Task: estimate the ωB97M-V//ωB97X-D3(BJ) result for the gas-phase dissociation CH2=CMeCOOMe⁻ → CH3C(CH2)CO + OCH3⁻ (parent molecule: methyl methacrylate) (remark: not checked against measurements; the ion is at best metastable).
Answer: fragmentation energy at 0 K 2.55 eV

Q: What does a collision-limit estimate on r2SCAN-D4//PBE0-D3(BJ) give for the gas-phase reaction Ru(PhEt)(cod) → Ru(cod) + PhEt (PhEt: ethylbenzene, cod: 1,5-cyclooctadiene) (remark: not checked against measurements)?
A: The log10 k∞ (s⁻¹), upper bound, 200 °C is -7.0, the log10 k∞ (s⁻¹), upper bound, 300 °C is -2.2 and the log10 k∞ (s⁻¹), upper bound, 400 °C is 1.1.

Task: estimate the r2SCAN+rVV10 result for the reaction HfI4 → HfI3* + I* at a full inhibitor layer of ethanol (bound by EtOH → C2H5O* + ½ H2; 5.7 per nm²), less one molecule per cell, on bare Ru(0001) (1.57 nm² cell) (remark: not checked against measurements; the inhibitors move aside, over an unknown barrier).
Answer: ΔE, separated reactants → adsorbed products -3.48 eV

Task: estimate the r2SCAN+rVV10 result for the reaction Si-O + H2 → Si-H + H-O of one molecule with one Si-O bond in porous organosilicate glass (SiCOH) with a CH3:Si ratio of 2:3 (Si27C18O45H54 model) (in the final state after cleaving one typical 1.62 Å bond of a 139° Si–O–Si bridge, attacked Si center with 3 O and 1 C ligands, leaving O linked to 2 Si) (remark: the glass is a bond-switching model).
Answer: Bader charge on the attacked Si atom 3.01 e, q_Bader(leaving O) -1.47 e, Bader charge of the molecule's attacking hydrogen -0.68 e and QTAIM charge of the transferred H atom 0.66 e

Q: What does vdW-DF2 give for W(NtBu)2(NMe2)2 adsorbed on bare Cu(111) (coverage 0.67 per nm², intact) (remark: the same calculation in r2SCAN+rVV10 missed its lab check)?
A: The Ead (negative values indicate attraction to the surface) is -0.71 eV.

Task: estimate the LAK on r2SCAN geometries result for an O atom (of a hydroxyl; neighbours Ga at 2.08 Å (which has 5 O), Zn at 2.11 Å (4 O), In at 2.19 Å (5 O); H at 0.973 Å; 0.97 Å from the defect) at an O vacancy holding two H (charge +2; as one H on metal and a hydroxyl; the missing O was bonded to 2 In and 1 Ga; nearest metals Ga at 1.8 Å, In at 2.1 Å, In at 3.0 Å, Ga at 3.7 Å and Ga at 3.7 Å) in am-InGaZnO4 (remark: such values missed their lab check; a learned potential made the glass).
Answer: ¹⁷O quadrupolar coupling constant C_Q -6.19 MHz and quadrupolar asymmetry 0.43

Task: estimate the r2SCAN molecular dynamics result for one impact of a neutral 6.8 eV Xe atom on pristine platinum (111) surface (45° off-normal incidence, aimed along a line 1.53 Å from one top-layer Pt atom and 1.54 Å from another, substrate temperature 0 K, depths relative to the highest substrate atom, negative above it) (remark: one trajectory, not a mean).
Answer: instantaneous separation r between the projectile and its nearest neighbour at 117.6 fs 2.21 Å, instantaneous separation r between the projectile and its nearest neighbour at 134.5 fs 2.36 Å, instantaneous separation r between the projectile and its nearest neighbour at 190.3 fs 2.76 Å, instantaneous separation r between the projectile and its nearest neighbour at 243.3 fs 3.52 Å, instantaneous separation r between the projectile and its nearest neighbour at 295.6 fs 3.83 Å and instantaneous separation r between the projectile and its nearest neighbour at 348.1 fs 4.53 Å

Q: What does r2SCAN+rVV10 give for XeF2 adsorbed on TiN(111), with a full layer of O in the places of the next N (coverage 1.08 per nm², intact) (remark: an idealized termination; at best metastable, as a reacted form is lower in r2SCAN+rVV10)?
A: The q_ads (Bader, net) is 0.00 e and the ΔΦ is -0.02 eV.

Q: What does r2SCAN+rVV10 give for the etch step (*Si)SiCl3 + H2O(g) → *SiH + SiCl3(OH)(g) (H2O breaking the last Si-Si back bond) on Si(111) surface with each topmost Si atom bonded to one H atom (lateral cell size: 1.15 nm²)?
A: The Si-O distance at the transition state (a bond that the reaction forms) is 1.76 Å, the Si-H distance at the transition state (a bond that the reaction forms) is 2.03 Å, the oxygen–hydrogen separation in the transition state for the bond that breaks is 1.07 Å, the TS bond distance of the Si–Si bond cleaved in the reaction is 3.10 Å and the lower limit for the imaginary reaction-coordinate frequency of the activated complex is 445 cm⁻¹.

Q: What does LC-ωPBE-D3(BJ)/SMD//B3LYP-D4 give for the aqueous cleavage of the Hf-O bond of Hf(OH)3-OZr(OH)3 (a cluster model of doped or mixed HfO2) by HF (3 additional explicit waters, etchant concentration 1 mol/L, via initial coordination of the entering group to the metal) (remark: this method missed its lab check; includes the metal's uptake of water; the metal may hold too few waters; forms with a further bridge, which can be much lower, were left out)?
A: The Gibbs free energy of association of the separated reactants into the reactant complex at 25 °C is -78.1 kJ/mol, the activation free energy from the separated reactants to the first transition state (Hf–F bond formation) at 25 °C is -58.4 kJ/mol, the relative Gibbs energy ΔG of the intermediate (bond uncleaved, incoming non-water group bound to the metal, 25 °C, separated reactants as zero) is -135.6 kJ/mol, the Gibbs energy of the Hf–O cleavage transition state (TS2) at 25 °C measured from the reactants at infinite separation is -61.3 kJ/mol and the free energy of the product complex with respect to the isolated reactants at 25 °C is -89.2 kJ/mol.

Task: estimate the PBEsol on r2SCAN+rVV10 geometries result for the rutile modification of TiO2 (film orientation: (111), imposed fraction of misfit to RhO2: 50%, space group: C2/m, axes: ideal rutile with a ≤ b) (remark: not checked against measurements; its symmetry isn't settled).
Answer: mean Ti Born charge Z* parallel to a 6.29 e, mean Born charge of titanium in the b direction 6.29 e, mean cc component of the Born effective charge tensor of Ti 7.57 e, mean O Born charge Z* parallel to a -3.15 e, mean Born charge of oxygen in the b direction -3.15 e and mean cc component of the Born effective charge tensor of O -3.78 e

Task: estimate the r2SCAN+rVV10 result for the reaction [C4H9O3P]H* + Hf(NMe2)4 → [C4H9O3P]Hf(NMe2)3* + HNMe2 (Hf(NMe2)4 = tetrakis(dimethylamido)hafnium) at a full inhibitor layer of butylphosphonic acid (bound by BuPO3H2 + OH* → PC4H10O3* + H2O; 5.4 per nm²) on a-Al2O3 (7.2 OH/nm²) (1.11 nm² periodic slab model) (remark: not checked against measurements; a chelated product may be lower; a product has no bond to the surface, and might desorb; one patch of a glass that a learned potential made; other bonds change too; the reference layer relaxed to a lower form; the slab has a lower form).
Answer: ΔE, separated reactants → adsorbed products -1.01 eV and reaction energy between isolated reactants and isolated products -0.26 eV